DFT results

vdW-DF2 predicts that monoclinic CoNi4Si10 [C2/m] has a density of states within about 0.4 eV of the Fermi level of 0.283 states/eV per atom.
GGA-PBE predicts that the (10-11) rhombohedral CoAl4 surface [R-3m] (9.8 Å film) has a magnetic moment of 0.09 μB/atom.
GGA-PBE gives monoclinic In3Al2GaN6 [Cm] a hole mass (harmonic mean over directions) of 0.361 m_e and an energy of mixing from InGaN2 and InAlN2 in the Cm structure of -2.016 meV/atom.
GGA-PBEsol gives a neutral Ru-site vacancy (next to 1 Ge, 6 Ru and 6 Si) in rhombohedral Ru4GeSi3 [R3] (32-atom cell, from the pure elements) a formation energy of 1.57 eV.
GGA-PBEsol gives the (11-20) rhombohedral CaPbS2 surface [R-3m] (6.1 Å film) a surface energy of 0.84 J/m2.
GGA-PBE gives the (11-20) surface of CdGa4As4Se [R3m] (6.2 Å film) a computed smallest direct gap of 0.765 eV.
DFT-LDA gives the (1 1 0) cubic aluminum antimonide surface (8.8 Å film) an electron affinity of 4.25 eV. Measurements on the (110) surface of AlSb (F-43m) find an electron affinity of 3.65 eV (single crystal, (110) face, photoelectric threshold minus gap).
GGA-PBEsol gives the (1 1 0) tetragonal WCu surface [P4/mmm] (7.5 Å film) a work function of 4.49 eV.